We ran one-shot HSE06 on r2SCAN+rVV10 orbitals and geometries on an isolated slab of 6 cation layers cleaved from bulk rutile SnO<sub>2</sub> (P42/mnm) along the (100) plane (2×1 slab, coverage of 2 HF per 30 Å² on each face) (remark: not checked against measurements; sensitive to the arrangement of H; a one-shot gap may be too wide; the k-mesh can miss a band edge) and found that its χ (mean of both faces) is 6.07 eV and its theoretical band-gap energy (counting any surface states) is 3.34 eV.

When the reaction Al(C2H5)(Cp)* → Al(Cp)* + C2H5* on Al/Ni-terminated NiAl(110) is calculated with r2SCAN+rVV10//rev-vdW-DF2 (remark: the same calculation in rev-vdW-DF2 missed its lab check), the activation barrier relative to the adsorbed reactant is 0.23 eV.

When an O atom (bonded to 2 In and 1 Ga; 2.80 Å from the defect) at an O vacancy (charge 0; the missing O was bonded to 2 In and 1 Zn; nearest metals Zn at 1.6 Å, In at 1.9 Å, In at 2.5 Å, Ga at 3.0 Å and Ga at 3.5 Å) in a-InGaZnO<sub>4</sub> at a low density of 4.75 g/cm³ is calculated with HSE06 on r2SCAN geometries (remark: such values missed their lab check; a learned potential made the glass), the ¹⁷O quadrupolar coupling constant C_Q is 6.11 MHz.

When the reaction Cl* + H* → HCl(g) (recombinative desorption) at two top atoms that surface each other across a trough (Si-Cl and Si-H) on H-covered Si(110) surface, apart from the reacting sites (in-plane supercell area 1.25 nm²) is calculated with r2SCAN+rVV10 (remark: this method missed its lab check on barriers), the ΔE‡ is 2.96 eV, the energy barrier of the reverse surface reaction, from adsorbed products is 0.07 eV and the energetic span δE, max(E<sub>j</sub> − E<sub>i</sub>) with state j after state i, desorption included is 3.12 eV.

When the H–vacancy complex (H<sub>i</sub>–V<sub>Mg</sub>) in magnesium oxide (MgO) in Fm-3m, No. 225 (charge -1, C4v symmetry, local vibrational mode: the highest of 2, mainly a stretch of O-H) is calculated with RPBE at r2SCAN's lattice, the harmonic frequency ω is 3393 cm^-1.

We ran DFT (PBEsol) on a B substitutional on Be (B<sub>Be</sub>) in bromellite (beryllium oxide) (defect charge -1, B relaxes away from the ideal site) and found that its B–O distance for the 2 nearest O atoms among the neighbors of B and of its initial site is 1.53 Å, its B–O stretching force constant for the 2 nearest O atoms among the neighbors of B and of its initial site is 10.4 eV/Å², its interatomic distance from B to its 3rd nearest O among the neighbours of B and of its original site is 1.56 Å, its radial force constant for the 3rd shortest B–O contact (counting O atoms neighbouring B or its unrelaxed site) is 6.5 eV/Å², its B–Be distance for the 2 nearest Be atoms among the neighbors of B and of its initial site is 1.87 Å and its B–Be stretching force constant for the 2 nearest Be atoms among the neighbors of B and of its initial site is 8.7 eV/Å².

When interstitial H in non-crystalline In-Ga oxide of metal ratio In:Ga = 1:2 (180-atom model no. 8) is calculated with DD-PBE0 + transition-state theory with r2SCAN prefactors (remark: a learned potential made the glass; the activation energy is too high, to judge by measurements), the activation energy of the defect diffusion coefficient, charge +1, 100–400 °C is 1.72 eV and the Arrhenius pre-exponential of the diffusivity as log10(D<sub>0</sub> in cm²/s), q = +1, T = 100–400 °C is -0.7.

When [Sc(HO<sub>2</sub>)<sub>2</sub>(H<sub>2</sub>O)<sub>4</sub>]⁺(aq) + HO<sub>2</sub>⁻(aq) ⇌ [Sc(HO<sub>2</sub>)<sub>3</sub>(H<sub>2</sub>O)<sub>3</sub>](aq) + H<sub>2</sub>O (ligand, in any protonation state: peroxide) is calculated with PBE0-D3(BJ)/SMD//B3LYP-D4 with 12 explicit outer waters (remark: the same calculation in ωB97M-V/SMD missed its lab check; the method's mean absolute error on like measurements is 2.2 log units), the log K for binding at 25 °C is 2.9.

We ran r2SCAN meta-GGA on an O vacancy in amorphous In-Ga-Zn oxide (In:Ga:Zn = 3:1:2) (168-atom sample no. 1, Fermi level at the conduction band minimum, against ½O2) (remark: a learned potential made the glass; not checked against measurements; the neutral vacancy may ionise in a larger cell) and found that its site-minimum formation energy, charge 0 is 2.69 eV.

We ran scalar-relativistic MP2 on an isolated pair of neutral Be and O atoms (lowest electronic state found, classical scattering by the repulsive part of the potential, by centre-of-mass energy) (remark: not checked against measurements) and found that its MTCS at 100 eV is 1.09 Å², its MTCS at 300 eV is 0.460 Å² and its MTCS at 1000 eV is 0.159 Å².

We ran harmonic transition-state theory on rev-vdW-DF2 on the TiF<sub>4</sub>* + AlI<sub>2</sub>* → AlFI<sub>2</sub>* + TiF<sub>3</sub>* step on the (110) surface of Al<sub>3</sub>Ti with Al termination (remark: this method missed its lab check on barriers) and found that its log₁₀(k<sub>1</sub>/s⁻¹), forward step, per site with θ = 1 for each adsorbed reactant, T = 200 °C is 6.2, its log₁₀(k<sub>1</sub>/s⁻¹), forward step, per site with θ = 1 for each adsorbed reactant, T = 300 °C is 7.4, its log₁₀(k<sub>1</sub>/s⁻¹), forward step, per site with θ = 1 for each adsorbed reactant, T = 400 °C is 8.2 and its log10 of the reverse reaction rate per site in s⁻¹ at unit coverages and 300 °C is 11.4.

When the gas-phase reaction MoF5(NHMe) → MoF5 + NHMe is calculated with PBE0-D3(BJ) (remark: not checked against measurements), the reaction enthalpy for bond cleavage at 298 K is 207.2 kJ mol⁻¹ and the molar reaction entropy Δ_rS_m at 298 K and 1 bar is 196 J/(mol K).